DFT results

Crystal & Space group & Case & Functional & Remark & top zone-centre optical mode [cm-1] \\
\hline
NaKInGaF6 & F-43m & - & PET-OMat-S+D3(BJ) (machine-learned potential) & without LO-TO splitting & 512 \\
Hf2SnS4Se2 & P-3m1 & [0001], [1-100] shear strain component = +5.4% & MACE-MPA-0+D3(BJ) (machine-learned potential) & without LO-TO splitting & 322 \\
Cs3HF2 & P-3m1 & - & PBEsol & without LO-TO splitting & 680 \\
MgHg5Se2Te4 & Cm & at p = 2 GPa & PET-OMat-S+D3(BJ) (machine-learned potential) & without LO-TO splitting & 299 \\